Calculated properties

With r2SCAN+rVV10, we obtain for a two-layer LaGeI slab an ideal work of separation of 0.219 J/m2, a tangential interface stiffness (K_t) of 9.22 GPa/nm and an interlayer gap measured between outermost atom centers of 3.37 Å.

Calculations on MgGeP2(100) with a BiOCl(001) overlayer with r2SCAN+rVV10 yield a work of separation W_sep of 0.428 J/m2, a shortest distance across the interface of 2.53 Å and an interface dipole potential of -0.0537 eV.

With r2SCAN+rVV10, we obtain for Fm-3m LiF(100) on P63mc BeO(10-10) a work of separation W_sep of 0.863 J/m2, a shortest distance across the interface of 1.61 Å and an interface dipole potential of -1.06 eV.

With r2SCAN+rVV10, we obtain for Y3TaO7(110) with a CuAlS2(101) overlayer, fit 2 a work of separation W_sep of 1.54 J/m2, a shortest distance across the interface of 1.74 Å and an interface dipole potential of 1.69 eV.

With r2SCAN+rVV10, we obtain for LaOF(100) with a Sr3GeO(100) overlayer a work of separation W_sep of 1.18 J/m2, a shortest distance across the interface of 2.37 Å and an interface dipole potential of 0.897 eV.

Calculations on P42/mnm ZnF2(101) on P21 Te2O5(001) with r2SCAN+rVV10 yield a work of separation W_sep of 0.975 J/m2, a shortest distance across the interface of 1.97 Å and an interface dipole potential of 0.403 eV.

Calculations on LiH(100) with a PtSb(10-11) overlayer, fit 2 with r2SCAN+rVV10 (remark: this method failed a lab check: work of separation) yield a work of separation W_sep of 1.24 J/m2.

Calculations on Fm-3m NaF(100) on P43212 ZnP2(001) with r2SCAN+rVV10 yield a work of separation W_sep of 0.323 J/m2, a shortest distance across the interface of 2.04 Å and an interface dipole potential of -1.53 eV.

With r2SCAN+rVV10, we obtain for P-3m1 CaMg2N2(10-11) on C2/c Ta2O5(110) a work of separation W_sep of 2.05 J/m2, a shortest distance across the interface of 1.87 Å and an interface dipole potential of -0.925 eV.

Calculations on Ti3InN(110) with a TiB2(10-11) overlayer with r2SCAN+rVV10 yield a work of separation W_sep of 4.70 J/m2, a shortest distance across the interface of 2.14 Å and a contact potential V_c of 1.12 eV.

Calculations on rhombohedral GeTe(11-20) with a hexagonal BN(0001) overlayer with r2SCAN+rVV10 yield a work of separation W_sep of 0.290 J/m2, a shortest distance across the interface of 3.57 Å and an interface dipole potential of -0.250 eV.

Calculations on CdCN2(01-12) with a ZnSe(110) overlayer, fit 2 with r2SCAN+rVV10 yield a work of separation W_sep of 0.417 J/m2, a shortest distance across the interface of 2.07 Å and an interface dipole potential of 0.368 eV.

With r2SCAN+rVV10, we obtain for AlGaN2(110) [wurtzite (10-10)] with a bcc W(110) overlayer, fit 3 (remark: this method failed a lab check: work of separation) a work of separation W_sep of 3.22 J/m2.

With r2SCAN+rVV10, we obtain for C2/m CuAl(10-1) on P63/mmc Ti2AlC(0001) a work of separation W_sep of 3.78 J/m2, a shortest distance across the interface of 2.53 Å and a contact potential V_c of -0.296 eV.

Calculations on Ba2OTe(001) with a KF(100) overlayer with r2SCAN+rVV10 yield a work of separation W_sep of 0.378 J/m2, a shortest distance across the interface of 2.75 Å and an interface dipole potential of -1.21 eV.

Calculations on orthorhombic CsPbBr3(010) with a Ti(0001) overlayer with r2SCAN+rVV10 (remark: this method failed a lab check: work of separation) yield a work of separation W_sep of 2.09 J/m2.

Calculations on LiNbO2(0001) with an In(101) overlayer with r2SCAN+rVV10 (remark: this method failed a lab check: work of separation) yield a work of separation W_sep of 0.685 J/m2.

With r2SCAN+rVV10, we obtain for Fm-3m CeO2(111) on P63/mmc BN(0001), fit 2 a work of separation W_sep of 0.345 J/m2, a shortest distance across the interface of 1.57 Å and an interface dipole potential of -0.501 eV.

Calculations on hexagonal GaN(10-10) with an AlF3(01-12) overlayer with r2SCAN+rVV10 yield a work of separation W_sep of 0.994 J/m2, a shortest distance across the interface of 1.91 Å and an interface dipole potential of 1.70 eV.

Calculations on Nb(110) on a ThO2(111) substrate with r2SCAN+rVV10 (remark: this method failed a lab check: a work of adhesion's change between two substrates) yield a work of separation W_sep of 1.52 J/m2, an interfacial work of adhesion (bounded above by 2γ of the metal) of 1.52 J/m2 and an angle of contact of 113 degrees.

With r2SCAN+rVV10, we obtain for MoSe2(0001) with a Ca4Sb2O(001) overlayer a work of separation W_sep of 0.432 J/m2, a shortest distance across the interface of 3.18 Å and an interface dipole potential of -0.433 eV.

Calculations on TeO3(11-20) with a monoclinic ZrO2(110) overlayer with r2SCAN+rVV10 yield a work of separation W_sep of 2.23 J/m2, a shortest distance across the interface of 1.96 Å and an interface dipole potential of -4.05 eV.

Calculations on TiO2(110) (P42/mnm) with a SrY2O4(100) overlayer with r2SCAN+rVV10 yield a work of separation W_sep of 0.859 J/m2, a shortest distance across the interface of 1.78 Å and an interface dipole potential of -2.50 eV.

With r2SCAN+rVV10, we obtain for cubic ZrO2(111) with an Ir(111) overlayer (remark: this method failed a lab check: work of separation) a work of separation W_sep of 1.48 J/m2.